Q: What does r2SCAN+rVV10 with HSE06 band edges give for Hᵢ in ordered Cd₀.₂₅Zn₀.₇₅Se (Amm2, No. 38) (growth conditions giving the lowest defect formation energy)?
A: The defect formation enthalpy with the Fermi energy at midgap is 1.87 eV.